DFT results

Compound, Symmetry, Case, Theory, Remark, Result, measured
Al3P2As, Imm2, +2% uniaxial strain along [001], PBEsol, -, atomic volume 21.4 Å³ per atom, -
Sr2ZrTiO6, Amm2, -, PBE0, -, computed band gap 5.16 eV, -
NbW2TiSi4, "Pmm2, #25", -, PET-OMat-S (machine-learned potential), -, atomic volume 15.2 Å³ per atom, -
Cu3Ba2ScO7, "Pmmm, #47", at 2 gigapascals, r2SCAN, doubtful, electronic density of states near the Fermi level (within about 0.4 eV) 0.214 states/eV per atom, -
CdAs2, "I4122, #98", "biaxially strained by +3% in the (001) plane, cell otherwise fixed", CHGNet 0.3.0 (machine-learned potential), -, softest optical mode frequency at q = 0 (negative if unstable) 36.54 cm⁻¹, -
La2PtSi6, Amm2, -2.4% biaxial strain in the (001) plane, PBEsol, -, electronic density of states near the Fermi level (within about 0.2 eV) 0.356 states/eV per atom; strain energy 13.18 meV atom⁻¹; average of the two in-plane principal stresses (tension taken as positive) -4.517 GPa, -
CoNi2Mn, "P3m1, #156", -, PBE, -, electronic density of states near the Fermi level (within about 0.2 eV) 1.417 states/eV per atom; mean carrier speed at the Fermi energy 2.452 10⁵ m/s; spin polarisation of the electronic states near the Fermi level -13.70 %; largest local spin magnetic moment μ_spin 1.138 Bohr magnetons, -
Cd2SiO4, "I4/mmm, #139", in the Mg2SiO4 lattice, RPBE, -, computed direct band gap 3.129 eV, -
Al2PAs, "Cc, #9", -, PET-OMAD-S (machine-learned potential), -, bulk modulus B_0 76 GPa, -
MgZnSe2, R-3m, -, PBEsol, -, atomic volume 19.3 Å³ per atom, -
Ge2Ga2Te5, "P-3m1, #164", -, HSE06, -, computed band gap 0.00 eV, -
Al2ScYN4, "Pmm2, #25", -2.25% (100) biaxial strain, PW91, -, computed direct band gap 0.958 eV, -
Bi2STe2, "R3m, #160", at 1.5 gigapascals, PBE+D3(BJ), -, volumetric change -3.285 %, -
NbLiO3, "P21/c, #14", +1.5% uniaxial deformation along [010], PBEsol, -, computed direct band gap 3.417 eV, "unstrained NbLiO3 (R3c): smallest direct gap 3.9 eV (single crystal, 298 K, direct transition)"
FePd, Pm-3m, -, PET-OMat-S (machine-learned potential), not the ground state, elastic constant C11 80.64 GPa; elastic constant C12 191.7 GPa; elastic constant C44 77.28 GPa, -
PdP2, C2/c, -, PET-OMat-S (machine-learned potential), -, ΔH_f -0.45 eV/atom, -
ZrS2, -, sheet, PET-MAD-S 1.6 (machine-learned potential), without LO-TO splitting, highest-frequency Γ mode without LO–TO splitting 338 cm⁻¹, -
Sr2TiSnO6, I4/m, -, PBE, -, effective mass of electrons 0.60 m0, -
Li2Fe3TeO8, P63mc, +1.5% biaxial strain in the (0001) plane, MACE-MPA-0 (machine-learned potential), -, strain energy 3.206 meV atom⁻¹; average of the two in-plane principal stresses (tension taken as positive) 3.012 GPa, -
ZnCdCl4, -, ultrathin sheet, PBEsol, doubtful, hole effective mass (harmonic mean over directions) 1.154 m0, -
Fe3Co4Pt, I4/mmm, -, RPBE, -, electronic density of states near the Fermi level (within about 0.2 eV) 0.611 states/eV per atom; spin polarisation of the electronic states near the Fermi level -46.60 %; largest local spin magnetic moment μ_spin 2.826 Bohr magnetons, -
AlYN2, "P3m1, #156", -, SevenNet-0 (machine-learned potential), -, ΔH_f -1.25 eV/atom, -
ZnGeTi2O6, "R3, #146", -, PBEsol, -, effective mass of electrons 1.81 m0, -
WCaBa2O6, "I4/m, #87", -, PBE, -, static relative permittivity 29.2, -
ZnCdS2, "P3m1, #156", -, PBEsol, -, softest optical mode frequency at q = 0 (negative if unstable) 52.05 cm⁻¹, -
Co2FeAl, Fm-3m, -, WC, -, net magnetic moment μ 1.24 μB per atom, saturation moment per atom 1.3 μB (Heusler)
Li5AuCl6, "R3, #146", -, PBE, doubtful, hole effective mass (harmonic mean over directions) 2.474 m0, -
Al2GaSb3, "I-4m2, #119", -0.5% uniaxial deformation along [001], MACE-MPA-0 (machine-learned potential), -, strain energy 0.105 meV atom⁻¹; uniaxial stress (tension positive) -0.225 GPa, -
Zr2GeSiO8, "I-4, #82", -1% uniaxial deformation along [100], PET-OMAD-S (machine-learned potential), -, strain energy 0.848 meV atom⁻¹; uniaxial stress (tension positive) -2.737 GPa, -
ZnCdO2, "Cm, #8", +0.75% (001) biaxial strain, GLLB-SC, -, computed band gap 1.31 eV, -
AlB2N3, "P63mc, #186", -0.5% (0001) biaxial strain, HSE06@PBE, -, computed direct band gap 6.461 eV, -
MoSnW2Se4Te4, "Cm, #8", -, rev-vdW-DF2, -, electronic density of states near the Fermi level (within about 0.4 eV) 0.237 states/eV per atom, -